Simulation summary

According to HSE06, orthorhombic perovskite BaTiO₃ has a calculated band gap of 3.7 eV. In the lab, BaTiO3 (perovskite, P4mm) shows a band gap of 3.3 eV (approximate).
According to HSE06, stannite-type Cu₂ZnGeTe₄ (sheared by +3.38% between the [001] and [100] axes) has a calculated band gap of 0.3 eV.